DFT results

formula  symmetry  case  method  remark  result
Si(111), with one H on each top Si atom  -  surface Si atom (bonded to 3 Si, and to Hf of the adsorbate; 0.1 Å above the adsorbate-free surface's top heavy atom) beside the adsorbed product of the step Si-H* + HfCl4 → Si-HfCl3* + HCl, coverage 0.87 per nm²  r2SCAN+rVV10  the product may have lower forms  Si–Si bond length 2.36 Å; interatomic distance of the Si-Hf bond (substrate to adsorbate) 2.69 Å
the gas-phase reaction CF3CHCHC(CF3)O → CF2CCHC(CF3)O + HF  -  -  ωB97M-V//PBE0-D3(BJ)  not checked against measurements  ΔrH(298 K) 192.4 kJ/mol
Rh  Fm-3m, cubic  substitutional molybdenum (MoRh)  DFT-r2SCAN  not checked against measurements  solution energy of Mo relative to bulk Mo -1.02 eV
splitting of chemisorbed MoO2Br2 into adsorbed MoO2Br and a bromine adatom on Si-terminated Mo3Si(110)  -  -  rev-vdW-DF2  this method missed its lab check; it probably has a faster way to split  ETS − EIS, with the adsorbed reactant as initial state 0.50 eV; apparent activation barrier, referenced to the gas-phase reactant -2.88 eV
amorphous InGaZnO_x (In/Ga/Zn molar ratio 1/3/2)  -  O atom (bonded to 1 Ga and 2 Zn; 2.76 Å from the defect) at an O vacancy (charge +2; the missing O was bonded to 1 In, 1 Ga and 1 Zn; nearest metals Zn at 2.4 Å, In at 2.9 Å, Ga at 3.2 Å, Ga at 3.3 Å and Ga at 3.4 Å)  DFT-r2SCAN  such values missed their lab check; a learned potential made the glass  ¹⁷O quadrupolar coupling constant C_Q -4.86 MHz; η (EFG) 0.68
the reaction Al(CH3)ClF* → AlClF* + CH3* on Al-terminated Al3Ta(110)  -  -  r2SCAN+rVV10//rev-vdW-DF2  the same calculation in rev-vdW-DF2 missed its lab check  ETS − EIS, with the adsorbed reactant as initial state 0.93 eV; apparent activation barrier, referenced to the gas-phase reactant -1.33 eV
bare Cu(111) surface  -  reaction [C2H3O2]* + Hf(NO3)4 → NO3* + [C2H3O2]Hf(NO3)3* at a full inhibitor layer of acetic acid (bound by AcOH → C2H3O2* + ½ H2; 6.7 per nm²), less one molecule per cell,, A = 1.48 nm², P = 10 Pa  transition-state theory on optB88-vdW//r2SCAN+rVV10  not checked against measurements; from a constrained structure, not a true saddle; the top may be a constrained point on the way into the layer; with estimated vibrations  log10(k/s⁻¹) from the adsorbed state at 250 °C 9.9
decomposition of adsorbed Ir(C2H5)Cl2 to adsorbed IrCl2 and adsorbed C2H5 on the Ir(111) surface  -  -  optB88-vdW//rev-vdW-DF2  this method puts whole depositions too far uphill; a bond is so stretched that an adsorbate may be little more than its pieces  ΔrE for separately adsorbed species -0.23 eV
AlN:Zn (rock salt, 6.25 cation% Zn, 2.08% of N sites vacant for charge compensation)  -  zero stress, one Al45Zn3N47 special quasirandom structure (SQS)  DFT (LDA)  the same calculation in r2SCAN+rVV10 missed its lab check  relative energy with respect to the wurtzite phase 187.6 meV per formula unit
elementary step SiHBr* + * → SiBr* + H* on tetragonal WSi2(112) with Si termination  -  -  RPBE//rev-vdW-DF2  the surface itself rearranges; the barrier may be too low, as DFT didn't follow the whole path  ETS − EIS, with the adsorbed reactant as initial state 0.60 eV
Ru_3 cluster on the clean α-Al2O3(0001) surface  -  lowest-energy structure found, unreacted with the surface  rev-vdW-DF2  the same calculation in r2SCAN+rVV10 missed its lab check; the flat form isn't level  average adatom–adatom binding energy per atom of the cluster, isolated-adatom reference (positive = attractive) 1.85 eV; dissociation energy for loss of one atom as an isolated adatom 2.59 eV; formation energy per atom with respect to bulk metal 3.27 eV; average binding energy per atom of the supported cluster, free-atom reference (positive = bound) 3.89 eV
ScF3(100) at its fivefold site  -  reaction Sc(CH3)3* → Sc vacancy + Sc(CH3)3(g) at a top Sc atom (originally bonded to 5 F), 1.62 nm² cell  HSE06-D3(BJ)//r2SCAN+rVV10  not checked against measurements; the vacancy's form may be peculiar to r2SCAN+rVV10  ΔE_des of the etch product 4.78 eV
aqueous cleavage of the In-O bond of In(OH)2(H2O)-OZn(OH)(H2O)2 (a cluster model of an oxide of In, Ga, Zn or Sn, such as IGZO or ITO) by HF  -  3 added explicit waters, c(etchant) = 1 mol/L, via initial addition of the new group to the metal  r2SCAN-D4/SMD//B3LYP-D4  this method missed its lab check; includes the metal's uptake of water; the metal may hold too few waters; forms with a further bridge, which can be much lower, were left out  ΔG(separated reactants → product complex) at 25 °C -18.7 kJ/mol
CuAl2  I4/mcm, tetragonal  silicon on the copper site (SiCu)  DFT-r2SCAN  not checked against measurements  solution energy of Si relative to bulk Si and bulk Cu 0.95 eV
reaction SiCl(CH3)3(g) + Si2H6(g) → CH3SiCl(CH3)SiH3(g) + SiH3CH3(g)  -  -  transition-state theory with Eckart tunneling on PBE0-D3(BJ)//ωB97X-D3(BJ)  not checked against measurements  log₁₀ of the second-order rate constant (cm³ molecule⁻¹ s⁻¹) in the infinite-pressure limit at 100 °C -59.8; log₁₀ of the second-order rate constant (cm³ molecule⁻¹ s⁻¹) in the infinite-pressure limit at 200 °C -50.4; log₁₀ of the second-order rate constant (cm³ molecule⁻¹ s⁻¹) in the infinite-pressure limit at 300 °C -44.3; log₁₀ of the second-order rate constant (cm³ molecule⁻¹ s⁻¹) in the infinite-pressure limit at 400 °C -39.9
a-InGaO (In:Ga = 3:1)  -  O atom (bonded to 3 In and 1 Ga at 1.89 to 2.27 Å), no defects, quench #1  HSE06 on r2SCAN geometries  such values missed their lab check; a learned potential made the glass  ¹⁷O quadrupolar coupling constant C_Q 2.96 MHz